First-principles data

With PET-OMAD-S (machine-learned potential), we obtain for the rock-salt titanium nitride(110) surface (film 7.5 angstroms in thickness) an E_surf of 3.04 J m⁻².
Calculations on the alpha-copper indium diselenide(110) surface (film 4.1 angstroms in thickness) with PBE+D3(BJ) (remark: doubtful: it includes the strain energy of another functional's geometry) yield an E_surf of 0.56 J m⁻².
With DFT-PBE, we obtain for the PdNiSi2(010) surface in P2_1/m (film 6.8 angstroms in thickness) an E_surf of 1.51 J m⁻².
Calculations on the ordered Ta0.5Nb0.5N(100) surface in Imm2 (film 8.8 angstroms in thickness) with rev-vdW-DF2 (remark: doubtful: it includes the strain energy of another functional's geometry) yield an E_surf of 3.43 J m⁻².
Calculations on the YFe2Si2(100) surface in I4/mmm (film 9.8 angstroms in thickness) with DFT-r2SCAN (remark: doubtful: it includes the strain energy of another functional's geometry) yield an E_surf of 2.56 J m⁻².
With DFT-PBE, we obtain for the (11-20) surface of PbS (lead(II) sulfide) in P6_3mc (film 8.2 angstroms in thickness) (remark: doubtful: it includes the strain energy of another functional's geometry) an E_surf of 0.26 J m⁻².
With DFT-r2SCAN, we obtain for the chalcopyrite silver thiogallate(110) surface in I-42d (film 12.0 angstroms in thickness) an E_surf of 0.45 J m⁻².
With EAM (force field), we obtain for the face-centered cubic aluminum(111) surface (film 9.2 angstroms in thickness) an E_surf of 0.87 J m⁻². Experiment gives Al (Fm-3m) a mean surface energy of 0.98 J/m² (solid-vapor surface).
Calculations on the ordered In0.4Ga0.6As(11-20) surface in R3m (film 4.2 angstroms in thickness) with SevenNet-l3i5 (machine-learned potential) yield an E_surf of 0.39 J m⁻².
Calculations on the ordered In0.2Ga0.4Al0.4Sb(11-20) surface in R3m (film 4.5 angstroms in thickness) with DFT (LDA) (remark: doubtful: it includes the strain energy of another functional's geometry) yield an E_surf of 0.52 J m⁻².
With DFT-r2SCAN, we obtain for the β-iron monoboride(010) surface in Pnma (film 5.9 angstroms in thickness) (remark: doubtful: it includes the strain energy of another functional's geometry) an E_surf of 3.00 J m⁻².
With DFT-r2SCAN, we obtain for the ZrTi2(11-20) surface in P-6m2 (film 4.7 angstroms in thickness) an E_surf of 1.83 J m⁻².
Calculations on the (010) surface of YTaO4 (yttrium tantalate) in P2_1/c (film 7.4 angstroms in thickness) with DFT-PBEsol yield an E_surf of 1.13 J m⁻².
With DFT-PBEsol, we obtain for the ordered Cd0.75Zn0.25S0.5Se0.5(11-20) surface in R3m (film 6.2 angstroms in thickness) an E_surf of 0.36 J m⁻².
With MACE-MPA-0 (machine-learned potential), we obtain for the HfSnO4(001) surface in P2_1/c (film 10.8 angstroms in thickness) an E_surf of 1.33 J m⁻².
Calculations on the Nb2RuPt(110) surface in P4/mmm (film 6.0 angstroms in thickness) with PET-OMat-S (machine-learned potential) yield an E_surf of 2.16 J m⁻².